Simulation summary

At the r²SCAN level, SrAu2Zn (space group R-3m) shows a resistivity times mean free path along worst axis of 31.3 ×10⁻¹⁶ Ω m². According to r²SCAN, EuBi2S4 (space group Pnma) has an energy above hull of 20 meV/atom, a cohesive energy of 3.65 eV/atom, a density of 6.69 g/cm³ and a formation energy with spin-orbit coupling of -0.917 eV/atom. At the r²SCAN level, TiTa4W (space group C2/m) shows a bulk modulus of 198 GPa. According to HSE, Pb2NiPaS5 (space group Cmc21) has a sizes of the largest moments within atomic spheres (Ni) of 0.92 μB.